According to r2SCAN, Ba2GeSiP4 (P42/nnm) has a formation energy of -0.55 eV/atom. At the r2SCAN level, Ca₃LaMnBi₅ (C2/m) shows a formation energy of -0.67 eV/atom.